When interstitial N in Ga3AlP4 [P-43m] (an ordered alloy) is calculated with HSE06, the N–P nearest-neighbour bond length for charge +2 is 1.64 angstrom, the N–P nearest-neighbour bond length for charge +1 is 1.60 angstrom, the N–P nearest-neighbour bond length for charge 0 is 1.64 angstrom and the N–P nearest-neighbour bond length for charge -1 is 1.68 angstrom.